ωB97X-D3(BJ) predicts that gaseous Y(SiH3)Cl2 (name: dichloro(silyl)yttrium) has a q<sub>Hirshfeld</sub>(Y) of 0.83 e, a Hirshfeld charge on SiH3 of -0.25 e and a Hirshfeld charge on each Cl atom of -0.29 e. ωB97X-D3(BJ) predicts that gaseous YOF (name: fluorooxoyttrium) has a q<sub>Hirshfeld</sub>(Y) of 1.04 e, a q<sub>Hirshfeld</sub>(O) of -0.64 e and a q<sub>Hirshfeld</sub>(F) of -0.41 e. ωB97X-D3(BJ) predicts that gaseous Y(vinyl)Cl2⁺ (doublet, rearranged, cation of: dichloro(vinyl)yttrium) has a q<sub>Hirshfeld</sub>(Y) of 1.03 e, a Hirshfeld charge on each Cl atom of -0.20 e, a Hirshfeld atomic spin population of yttrium of 0.09 and a Hirshfeld spin population per Cl atom of 0.01. ωB97X-D3(BJ) predicts that gaseous YCl⁻ (doublet, anion of: yttrium monochloride) has a q<sub>Hirshfeld</sub>(Y) of -0.56 e, a q<sub>Hirshfeld</sub>(Cl) of -0.44 e, a Hirshfeld atomic spin population of yttrium of 0.98 and a Hirshfeld atomic spin population of chlorine of 0.02. ωB97X-D3(BJ) predicts that gaseous YOBr⁺ (doublet, cation of: bromooxoyttrium) has a q<sub>Hirshfeld</sub>(Y) of 1.33 e, a q<sub>Hirshfeld</sub>(O) of -0.24 e, a q<sub>Hirshfeld</sub>(Br) of -0.10 e, a Hirshfeld atomic spin population of yttrium of 0.04, a Hirshfeld atomic spin population of oxygen of 0.93 and a Hirshfeld atomic spin population of bromine of 0.03. ωB97X-D3(BJ) predicts that gaseous Y(SH) (name: (sulfanyl)yttrium) has a q<sub>Hirshfeld</sub>(Y) of 0.26 e and a Hirshfeld charge on the SH ligand of -0.26 e. ωB97X-D3(BJ) predicts that gaseous YOF⁻ (doublet, anion of: fluorooxoyttrium) has a q<sub>Hirshfeld</sub>(Y) of 0.16 e, a q<sub>Hirshfeld</sub>(O) of -0.71 e, a q<sub>Hirshfeld</sub>(F) of -0.45 e, a Hirshfeld atomic spin population of yttrium of 0.99, a Hirshfeld atomic spin population of oxygen of 0.00 and a Hirshfeld atomic spin population of fluorine of 0.01. ωB97X-D3(BJ) gives gaseous YS⁺ (singlet, cation of: yttrium monosulfide) a q<sub>Hirshfeld</sub>(Y) of 1.34 e and a q<sub>Hirshfeld</sub>(S) of -0.34 e.